Task: estimate the r2SCAN+rVV10 result for the etch step *In + *OH + HCl(g) → *In-Cl + H2O(g) (HCl turning OH into H2O; once the site has reacted with 1 HCl) on pristine bixbyite In2O3(111) (lateral cell size: 1.78 nm²).
Answer: equilibrium length of the product's new In-Cl bond 2.73 Å